Computed values

* Al₂BAs₃ (I-4m2), Si-on-B substitution, 1 out of 5: DD-RSH-CAM calculated largest E_g near the Fermi energy 1.109 eV, calculated energy gap between occupied and unoccupied states 0.000 eV
* ScHfPd₆ (P4/mmm), Cd-on-Pd substitution (next to 4 Hf and 8 Pd), 1 out of 24: GGA-PBEsol (remark: doubtful: the average over energy may be far from the value at the Fermi level itself, and can even change the other way) density of states within about 0.4 eV of the Fermi energy 0.179 states/eV per atom